Simulation summary

Crystal & Space group & Case & Functional & Calculated energy gap [eV] \\
\hline
MgBaO2 & P4/nmm, tetragonal & 8 GPa & HSE06 & 4.27 \\